Simulation summary

We ran optB88-vdW//rev-vdW-DF2 on the reaction AlH2(N(CH3)3)* → AlH(N(CH3)3)* + H* on Pt(111) (remark: this method puts whole depositions too far uphill; a pose with a barely broken bond is lower) and found that its reaction energy (each species adsorbed separately) is -3.28 eV.

When AlHCl₂* → AlCl₂* + H* on Co(0001) is calculated with optB88-vdW//rev-vdW-DF2 (remark: the same calculation in rev-vdW-DF2 missed its lab check; no saddle, as the path falls straight to the products; the top lies below the separated reactants or products), the energy of the proposed path's top relative to the gas-phase reactant is -1.78 eV.